Simulation summary

At the r2SCAN+D3(BJ) level, Ga2SeS (R3m) shows a lattice parameter a of 3.667 angstrom and a lattice constant c of 23.64 angstrom. According to M06-2X, ReSi₁₁N₁₆ (P1, No. 1) has a calculated widest gap in the density of states around EF of 5.443 eV, a calculated energy separation between the highest filled and lowest empty states of 5.443 eV and a largest on-site spin moment of 1.105 μ_B. According to mBEEF, Mg₃GeSi₄N₈ (C2, No. 5) has a calculated widest gap in the density of states around EF of 1.220 eV and a calculated energy separation between the highest filled and lowest empty states of 0.438 eV. At the DFT (r2SCAN) level, a V_Se× center (site 5 of 6) in Cd₅ZnSe₆ (P1, No. 1) (supercell size: 24 atoms) shows a calculated widest gap in the density of states around EF of 1.561 eV and a calculated energy separation between the highest filled and lowest empty states of 1.561 eV. According to vdW-DF2, a neutral N vacancy (next to 3 Al and 1 In) in In2Al3N5 (C2) (30-atom cell, from the pure elements) (remark: doubtful: it includes the strain energy of another functional's geometry) has a formation energy E_f of 4.40 eV. At the DFT (PBEsol) level, La₃MnFeSb₃O₁₄ (R3̄m, No. 166) shows a DOS near EF (about ±0.4 eV) of 0.254 states/eV per atom, a spin polarization P close to the Fermi level of -25.93 %, a largest on-site spin moment of 4.386 μ_B and a mixing energy relative to La₃Mn₂Sb₃O₁₄ and La₃Fe₂Sb₃O₁₄ in the R3̄m structure of 12.48 meV per atom. According to PET-OMat-S (machine-learned potential), the (101̄1) face of Mn₃Ga₄ (R3̄m, No. 166) (t_film = 10.6 Å) has a surface energy σ of 1.29 J/m^2. According to hybrid DFT (HSE06), the (001) face of BaLa₂SnO₆ (P2₁/c, No. 14) (t_film = 13.1 Å) has a mean nearest-neighbor separation of 2.172 angstrom, a film thickness measured between the outermost atomic centers of 12.60 angstrom and a minimum nearest-neighbour distance of 2.023 angstrom.